Calculated properties

Formula; Space group; Method; V/N [Å^3/atom]
Pt5FeV2; No. 65; MACE-MPA-0 (machine-learned potential); 14.6